DFT results

Within HSE06, Mg on Si's site next to a vacancy of C in 4H-SiC (space group P63mc) (4H polytype, charge +1, spin 1/2, on the hexagonal site of Si and the quasi-cubic site of C, about C1 symmetry, nucleus: C with 3 Si at 1.85 to 1.86 Å and 1 Mg at 2.21 Å, with the most spin) is found to have a principal ¹³C hyperfine coupling constant of smallest magnitude of -3.58 MHz, a principal ¹³C hyperfine coupling constant of intermediate magnitude of -3.64 MHz, a ¹³C hyperfine tensor eigenvalue with the largest absolute value of 148 MHz and a core-polarization contribution to the ¹³C isotropic hyperfine coupling constant of -58.0 MHz.
Within HSE06, the O_C-V_C complex in cubic diamond (carbon) (charge -1, spin 3/2, about Cs symmetry, nucleus: C with 4 C at 1.53 to 1.55 Å, 2.34 Å from the atom with the most spin, mean of 2 alike) (remark: the ground state is unsure) is found to have a principal ¹³C hyperfine coupling constant of smallest magnitude of 12.5 MHz, a principal ¹³C hyperfine coupling constant of intermediate magnitude of 12.6 MHz, a ¹³C hyperfine tensor eigenvalue with the largest absolute value of 16.9 MHz and a core-polarization contribution to the ¹³C isotropic hyperfine coupling constant of -1.09 MHz.
C on N's site next to C on Si's site in beta-Si3N4 (space group P63/m) (charge 0, spin 1/2, on the N site with 3 Si at a mean 1.73 Å, about Cs symmetry, nucleus: C with 1 C at 1.55 Å and 2 Si at 1.86 Å, part of the defect and with the most spin) was studied in HSE06, where its principal ¹³C hyperfine coupling constant of smallest magnitude equals 15.5 MHz, its principal ¹³C hyperfine coupling constant of intermediate magnitude equals 16.3 MHz, its ¹³C hyperfine tensor eigenvalue with the largest absolute value equals 227 MHz and its core-polarization contribution to the ¹³C isotropic hyperfine coupling constant equals -81.8 MHz.